Bi3Ca2Mg4Sb [P3m1, trigonal], cell parameters taken from Ca2Mg4AsBi3 by r2SCAN meta-GGA -> hole effective mass (harmonic mean over directions) 0.207 m₀
AlGa2N3 [Fmm2] by LAK -> hole effective mass (harmonic mean over directions) 1.012 m₀